{"compound": "Mo4S3Te5", "system": "Te-site As (As_Te) (site 2 of 5) in a sheet, 20% As substitution", "method": "DFT (PBEsol)", "average DOS within approximately ±0.4 eV of the Fermi level [states/eV per atom]": 0.441}
{"compound": "Nb2C", "space_group": "P-3m1", "method": "DFT (PBE)", "average DOS within approximately ±0.4 eV of the Fermi level [states/eV per atom]": 0.502}
{"compound": "Mg2ZnAs2P4", "space_group": "P-42m", "method": "DFT (PBE)", "average DOS within approximately ±0.4 eV of the Fermi level [states/eV per atom]": 0.265}
{"compound": "tetragonal IrO2 (iridium oxide)", "space_group": "P42/mnm", "system": "Ir-site Fe (Fe_Ir), 1 out of 8", "method": "r2SCAN+rVV10", "average DOS within approximately ±0.4 eV of the Fermi level [states/eV per atom]": 0.451, "spin polarisation of the electronic states near the Fermi level [%]": -0.89, "net spin magnetic moment per cell [μ_B]": 1.056, "highest spin magnetic moment among all atomic sites [μ_B]": 1.300}
{"compound": "Ga2NP", "space_group": "P3m1", "system": "C substituting for N, 25% C", "method": "r2SCAN+D3(BJ)", "average DOS within approximately ±0.4 eV of the Fermi level [states/eV per atom]": 0.106}
{"compound": "hexagonal TaWCo4", "space_group": "P-6m2", "system": "Co-site Fe (Fe_Co) (site 3 of 3), 12.5% Fe substitution", "method": "DFT (PBEsol)", "average DOS within approximately ±0.4 eV of the Fermi level [states/eV per atom]": 1.368, "spin polarisation of the electronic states near the Fermi level [%]": 0.60, "net spin magnetic moment per cell [μ_B]": 1.692, "highest spin magnetic moment among all atomic sites [μ_B]": 1.138}
{"compound": "tetragonal MgGaN", "space_group": "P4/nmm", "system": "neutral H interstitial defect (H_i), 24 atoms/cell", "method": "PBE+D3(BJ)", "remark": "doubtful", "average DOS within approximately ±0.4 eV of the Fermi level [states/eV per atom]": 0.096}
{"compound": "ThCr2Si2-type BaCo2As2", "space_group": "I4/mmm", "system": "Zn substituting for Co, 25% Zn", "method": "DFT-LDA", "average DOS within approximately ±0.4 eV of the Fermi level [states/eV per atom]": 0.871, "spin polarisation of the electronic states near the Fermi level [%]": -4.52, "net spin magnetic moment per cell [μ_B]": 1.385, "highest spin magnetic moment among all atomic sites [μ_B]": 0.485}
{"compound": "tetragonal Mo2CuNiAl8", "space_group": "P4/mmm", "system": "Al-site Cd (Cd_Al), 1 out of 16", "method": "DFT-LDA", "average DOS within approximately ±0.4 eV of the Fermi level [states/eV per atom]": 0.221}
{"compound": "PdNi2", "space_group": "P-3m1", "system": "neutral Pd vacancy, 27-atom cell", "method": "DFT-LDA", "average DOS within approximately ±0.4 eV of the Fermi level [states/eV per atom]": 1.576, "spin polarisation of the electronic states near the Fermi level [%]": -60.38, "net spin magnetic moment per cell [μ_B]": 14.79, "highest spin magnetic moment among all atomic sites [μ_B]": 0.766}
{"compound": "tetragonal Cr3P", "space_group": "I-4", "system": "Cr-site Co (Co_Cr) (next to 12 Cr and 2 P), 4.17% Co substitution", "method": "DFT (PBEsol)", "average DOS within approximately ±0.4 eV of the Fermi level [states/eV per atom]": 0.996}
{"compound": "rhombohedral Al2NP", "space_group": "R-3m", "system": "neutral O interstitial defect (O_i), 28 atoms/cell", "method": "TPSS", "average DOS within approximately ±0.4 eV of the Fermi level [states/eV per atom]": 0.126}
{"compound": "cubic Sc4Ir7Si6", "space_group": "Im-3m", "method": "rev-vdW-DF2", "average DOS within approximately ±0.4 eV of the Fermi level [states/eV per atom]": 0.438}
{"compound": "diamond-cubic germanium", "space_group": "Fd-3m", "system": "substitutional In (In_Ge), 1 out of 32", "method": "DFT (PBEsol)", "average DOS within approximately ±0.4 eV of the Fermi level [states/eV per atom]": 0.111}
{"compound": "Ta2Se3S", "space_group": "P3m1", "system": "neutral S vacancy, 24-atom cell", "method": "PBE+D3(BJ)", "average DOS within approximately ±0.4 eV of the Fermi level [states/eV per atom]": 0.480}
{"compound": "NbSiC2", "space_group": "Pm", "system": "Ta substituting for Nb (site 1 of 5), 20% Ta", "method": "DFT-LDA", "average DOS within approximately ±0.4 eV of the Fermi level [states/eV per atom]": 0.325}